First-principles data

TS geometry for migration of atomic fluorine into the NiSi(111) surface terminated by both Ni and Si, axes b < a < c, the most weakly bound atom of an adsorbed layer of 10.4 F atoms/nm² (8 per cell), with the others left on the surface, between its most stable site up to 2.15 Å deep and that 2.15 to 4.3 Å deep by rev-vdW-DF2 (remark: the saddle leads to a state with a displaced host atom) → Δr_max of the host atoms (due to all F in the cell) 0.86 Å, lattice distortion energy of the host per cell, induced by all F atoms together 4.00 eV
the transition state for diffusion of F into the Cu(100) surface, 1.7 F atoms/nm², between its most stable site on the surface and that 2.15 to 4.3 Å deep by rev-vdW-DF2 (remark: the saddle leads to a state with a displaced host atom) → max. host atom displacement 1.06 Å, E_strain(host) 1.88 eV